DFT results

[DFT-r2SCAN] V_O–H complex with a single H in low-density a-InGaZnO4 (density 4.75 g/cm³), 0 charge state, H–Ga and H–In bond lengths 1.57 and 2.17 Å, shortest H···O distance 2.54 Å (remark: a learned potential made the glass): Bader atomic charge of H = -0.41 e